Simulation summary

| compound | symmetry | system | functional | remark | result |
|---|---|---|---|---|---|
| yttrium platinum arsenide (YPtAs) | P6_3/mmc, #194 | neutral antisite As on the Pt sublattice, periodic cell with 36 atoms | DFT (PBEsol) | - | average DOS within approximately ±0.4 eV of the Fermi level 0.341 states/eV per atom |
| intermetallic BaLa2Pt | R-3m, #166 | neutral La monovacancy, periodic cell with 28 atoms | r2SCAN meta-GGA | - | average DOS within approximately ±0.4 eV of the Fermi level 1.294 states/eV per atom |
| YTiGe | I4/mmm | - | r2SCAN meta-GGA | - | average DOS within approximately ±0.4 eV of the Fermi level 0.522 states/eV per atom; spin polarization ratio near the Fermi energy 27.53 %; maximum atom-resolved spin moment 1.098 μB |
| cobalt nickel germanide (CoNiGe4) | Fmmm, #69 | Al on the Ge site, 1-in-16 replacement | r2SCAN meta-GGA | - | average DOS within approximately ±0.4 eV of the Fermi level 0.363 states/eV per atom |
| intermetallic Ti2Pt2Pd | P4/mbm, #127 | Zn on the Pt site, 1-in-12 replacement | DFT (PBEsol) | - | average DOS within approximately ±0.4 eV of the Fermi level 0.726 states/eV per atom |
| TaTi2C2Si | P-3m1, #164 | - | r2SCAN+SOC | - | average DOS within approximately ±0.4 eV of the Fermi level 0.264 states/eV per atom |
| intermetallic Pt4Pd3Ni | C2/m, #12 | neutral Pd monovacancy (next to 2 Ni, 2 Pd and 8 Pt), periodic cell with 32 atoms | DFT (PBEsol) | - | average DOS within approximately ±0.4 eV of the Fermi level 1.492 states/eV per atom; spin polarization ratio near the Fermi energy -15.44 %; cell spin magnetic moment 6.501 μB; maximum atom-resolved spin moment 0.792 μB |
| In2BSb3 | I-4m2 | Bi substituting for Sb (next to 2 B), 1 in 15 | r2SCAN meta-GGA | - | average DOS within approximately ±0.4 eV of the Fermi level 0.134 states/eV per atom |
| TaNb4VN6 | R3 | - | r2SCAN+SOC | - | average DOS within approximately ±0.4 eV of the Fermi level 0.212 states/eV per atom |
| ordered In0.625Ga0.375Te | I4/mmm, #139 | neutral Te monovacancy (next to 1 Ga and 5 In), periodic cell with 32 atoms | HSE06 hybrid DFT | - | average DOS within approximately ±0.4 eV of the Fermi level 0.358 states/eV per atom |
| intermetallic IrIn3 | Cmcm, #63 | neutral Ir monovacancy, periodic cell with 24 atoms | HSE06 hybrid DFT | - | average DOS within approximately ±0.4 eV of the Fermi level 0.284 states/eV per atom |
| intermetallic Zn3Ga5 | R-3m, #166 | Ag on the Zn site, 1-in-12 replacement | r2SCAN meta-GGA | doubtful | average DOS within approximately ±0.4 eV of the Fermi level 0.337 states/eV per atom |
| zirconium niobium nitride (ZrNb5N6) | P-6m2, #187 | C on the N site (site 1 of 3), 1-in-24 replacement | DFT (PBEsol) | - | average DOS within approximately ±0.4 eV of the Fermi level 0.261 states/eV per atom |
| Ag2Sn3GeTe6 | P-1, #2 | neutral O interstitial, periodic cell with 36 atoms | vdW-DF-cx | - | average DOS within approximately ±0.4 eV of the Fermi level 0.352 states/eV per atom |
| intermetallic Pd2CuAl4 | P4/mmm, #123 | Ge on the Al site, 1-in-16 replacement | HISS | - | average DOS within approximately ±0.4 eV of the Fermi level 0.234 states/eV per atom |
| intermetallic MnFe2Pt2Ni5 | P4/mmm, #123 | Cu on the Ni site (next to 4 Fe, 4 Ni and 4 Pt), 10% Cu-doped | DFT (PBEsol) | - | average DOS within approximately ±0.4 eV of the Fermi level 1.219 states/eV per atom; spin polarization ratio near the Fermi energy -21.76 %; cell spin magnetic moment 22.91 μB; maximum atom-resolved spin moment 3.131 μB |
| Fe5Ni6Si | C2/m | neutral Ni vacancy (next to 6 Fe, 4 Ni and 2 Si), 24-atom cell | HSE06 hybrid DFT | - | average DOS within approximately ±0.4 eV of the Fermi level 0.335 states/eV per atom; spin polarization ratio near the Fermi energy -34.10 %; cell spin magnetic moment 37.19 μB; maximum atom-resolved spin moment 3.286 μB |
| Hf4SiC2 | P21/m | - | DFT-LDA | - | average DOS within approximately ±0.4 eV of the Fermi level 0.417 states/eV per atom |
| SrRu2GeAs | I4mm, #107 | - | TM | - | average DOS within approximately ±0.4 eV of the Fermi level 0.501 states/eV per atom |
| intermetallic La2Rh4ZnGa3 | P-4m2, #115 | - | vdW-DF3-opt1 | - | average DOS within approximately ±0.4 eV of the Fermi level 0.495 states/eV per atom |
| palladium selenide (Pd3Se2) | Cmcm, #63 | - | r2SCAN+SOC | - | average DOS within approximately ±0.4 eV of the Fermi level 0.589 states/eV per atom |
| LaCo4B | P6/mmm | Zr substituting for La (18-fold site), 1 in 6 | r2SCAN meta-GGA | - | average DOS within approximately ±0.4 eV of the Fermi level 0.769 states/eV per atom; spin polarization ratio near the Fermi energy -49.54 %; cell spin magnetic moment 24.23 μB; maximum atom-resolved spin moment 1.919 μB |
| BaPd2Ga | Pmmn | - | HSE06 hybrid DFT | - | average DOS within approximately ±0.4 eV of the Fermi level 0.322 states/eV per atom |
| Ta2Si | I4/mcm | In substituting for Si, 25% In | HSE06 hybrid DFT | - | average DOS within approximately ±0.4 eV of the Fermi level 0.432 states/eV per atom |
| Co4LiZnGe2 | P4/mmm | - | BEEF-vdW | - | average DOS within approximately ±0.4 eV of the Fermi level 0.516 states/eV per atom |
| L21 NbRu2Al | - | Sb on the Ru site, 6.25% Sb-doped | SCAN | - | average DOS within approximately ±0.4 eV of the Fermi level 0.439 states/eV per atom |
| ordered Hf0.75Zr0.25Fe | P4/mmm, #123 | Co on the Fe site (next to 4 Hf and 4 Zr), 1-in-16 replacement | r2SCAN meta-GGA | doubtful | average DOS within approximately ±0.4 eV of the Fermi level 0.479 states/eV per atom; spin polarization ratio near the Fermi energy 4.11 %; cell spin magnetic moment 1.925 μB; maximum atom-resolved spin moment 1.239 μB |
| intermetallic BaIrRh2In4 | C2/m, #12 | - | r2SCAN meta-GGA | - | average DOS within approximately ±0.4 eV of the Fermi level 0.529 states/eV per atom |
| titanium tantalum carbide (TiTa5C3) | R3, #146 | neutral O interstitial, periodic cell with 36 atoms | r2SCAN+D3(BJ) | - | average DOS within approximately ±0.4 eV of the Fermi level 0.344 states/eV per atom |
| Ba3CoTa2O9 (barium cobalt tantalate) | P-3m1, #164 | Zr on the Ta site, 1-in-4 replacement | DFT (PBEsol) | - | average DOS within approximately ±0.4 eV of the Fermi level 0.260 states/eV per atom; spin polarization ratio near the Fermi energy -88.29 %; cell spin magnetic moment 7 μB; maximum atom-resolved spin moment 2.781 μB |
| HfZrCN | P4mm, #99 | neutral antisite Zr on the Hf sublattice (next to 1 C and 5 N), periodic cell with 48 atoms | r2SCAN meta-GGA | - | average DOS within approximately ±0.4 eV of the Fermi level 0.226 states/eV per atom |
| Pd6SiSb2 | P31m | As substituting for Sb, 1 in 12 | rMS-RPBEl | - | average DOS within approximately ±0.4 eV of the Fermi level 0.344 states/eV per atom |